First-principles data

Crystal	Symmetry	System	Method	Change of the net moment by a vacancy [μB]
YRu2O6	P-31m	neutral O vacancy	r2SCAN	0.04